AlB2Re2 (Cmmm) was studied in DFT-PBEsol, where its density of electronic states g(E) within roughly 0.2 eV on either side of the Fermi level equals 0.307 states/eV per atom, its shear modulus (VRH average) equals 134.0 GPa, its Young's modulus (Voigt–Reuss–Hill average) equals 349.7 GPa, its ν_H equals 0.305, its polycrystalline longitudinal elastic wave velocity v_l equals 5.992 km s⁻¹ and its shear sound speed (polycrystalline) equals 3.175 km s⁻¹.

Within PW91, Ag2CuSn (Pmm2) (+1% uniaxial strain along [010]) is found to have a density of electronic states g(E) within roughly 0.2 eV on either side of the Fermi level of 0.260 states/eV per atom.

Within DFT-PBEsol, AgAl3 (Pm-3m) (on the lattice of CuAl3) is found to have a density of electronic states g(E) within roughly 0.2 eV on either side of the Fermi level of 0.333 states/eV per atom, a ⟨v_F⟩ of 12.55 10⁵ m/s, a shear modulus (VRH average) of 41.10 GPa, a Young's modulus (Voigt–Reuss–Hill average) of 112.7 GPa, a c11 of 226.5 GPa and a c12 of 105.0 GPa.

Sr2LaTaAs4 (C2/m) (+1% uniaxial strain along [010]) was studied in DFT (r2SCAN), where its density of electronic states g(E) within roughly 0.2 eV on either side of the Fermi level equals 0.153 states/eV per atom.